First-principles data

gaseous Ti(HCOO)(CH3)Cl2 / ωB97X-D3(BJ) / electric dipole moment: 2.89 D
gaseous Fe(C9H14P)(C5H5) (C9H14P has SMILES CC(C)(C)[PH+]=C1C=CC=C1), from the crystal with space group P212121, 4 formula units per primitive cell / rev-vdW-DF2 / electric dipole moment: 1.20 D / lowest harmonic wavenumber: 32 cm-1 / d_avg(Fe–C): 2.034 Å